Computed values

crystal; space group; theory; plasma energy [eV]; RMS Fermi velocity [×10⁵ m/s]; interconnect figure of merit ρλ [×10⁻¹⁶ Ω m²]; smallest intraband plasma frequency [eV]; max. plasma freq. [eV]; ρλ product along the best axis [×10⁻¹⁶ Ω m²]
CaTaRh; No. 129; DFT-r2SCAN; 4.03; 5.10; 15.9; 1.71; 4.79; 11.3